DFT results

r2SCAN+rVV10 run on PuHgH₂Cl₈ [No. 2] finished: m_e* (DOS) = 16 mₑ, conduction band effective density of states N_c at 300 K = 1.7e+21 per cm³, energy distance to the next-lowest conduction band with the same spin orientation = 0.29 eV, energy of the opposite-spin conduction band minimum above the CBM = 1.05 eV, hole effective mass m_p* = 7.8 mₑ, m_h* (DOS) = 5.9 mₑ
r2SCAN run on Co₁₂NdB₆ [No. 166] finished: Nd 5d projected DOS at the Fermi level (states/eV per Nd atom) = 0.30, Co 3d projected DOS at the Fermi level (states/eV per Co atom) = 0.69, B 2p projected DOS at the Fermi level (states/eV per B atom) = 0.16
r2SCAN run on AlPt₂La [No. 194] finished: Fermi-level density of states g(E_F) in the presence of SOC = 0.46 per eV per atom, atomization energy per atom with SOC = 5.60 eV per atom
r2SCAN run on AuLaSi₂ [No. 63] finished: worst-axis resistivity scaling figure of merit ρ_0 × λ = 39.1 ×10⁻¹⁶ Ω m²
r2SCAN+rVV10 run on Hg2ReO5(OH) [Cm] finished: average partial charge on mercury by Bader partitioning = 1.10 e, average partial charge on rhenium by Bader partitioning = 2.91 e, average partial charge on oxygen by Bader partitioning = -0.96 e, average partial charge on hydrogen by Bader partitioning = 0.64 e
r2SCAN run on Sr2Ti6O11N2 [Cm] finished: incompressibility = 144 GPa
r2SCAN run on Ti4Nb3Bi [P4/mmm] finished: magnetic moment = 0.0 μ_B/atom
r2SCAN+U run on Sr3Mn2O6 [I4/mmm] finished: effective hole mass parallel to the ab plane = 6.7 mₑ, m_h* along c = 1.9 mₑ
r2SCAN run on InIr₆B₅ [No. 12] finished: 5d-projected electron count per Ir site in the occupied bands = 7.9, band center ε_5d − E_F of occupied Ir states = -3.73 eV, 5s-projected electron count per In site in the occupied bands = 1.1, band center ε_5s − E_F of occupied In states = -5.88 eV, 5p-projected electron count per In site in the occupied bands = 1.6, band center ε_5p − E_F of occupied In states = -5.14 eV
r2SCAN run on SrBa₂Ge₁₂O₂₇ [No. 5] finished: E_f = -2.1 eV per atom
r2SCAN+U run on V₃O₂F₆ [No. 2] finished: incompressibility = 88 GPa
r2SCAN run on ZnIrCa₄ [No. 15] finished: color coordinate L* = 82, a* value = 0.00, b* coordinate in CIELAB colour space = 10, C* value in CIELAB color space = 10
r2SCAN run on Al₃Au₂RhHf₃ [No. 189] finished: incompressibility = 159 GPa
r2SCAN run on Zr2CoCu [P21/m] (remark: metallic, and in good metals electrons carry most of the heat) finished: ratio of bulk to shear moduli (K/G) = 3.58, longitudinal speed of sound = 4.76 km/s, sound velocity v_T (shear mode) = 2.15 km/s, mean sound velocity v_m = 2.42 km/s, Debye temperature θ_D = 281 K, lower limit of lattice thermal conductivity = 0.76 W m⁻¹ K⁻¹
r2SCAN run on Ga₃Pt₄TiLa₂ [No. 115] finished: relative change in magnetic moment per unit volumetric strain, (dM/M)/(dV/V) = 2.25, bulk modulus of elasticity = 120 GPa
r2SCAN run on Zr₃GeN₂ [No. 194] finished: 2p-projected electron count per N site in the occupied bands = 4.1, band center ε_2p − E_F of occupied N states = -5.32 eV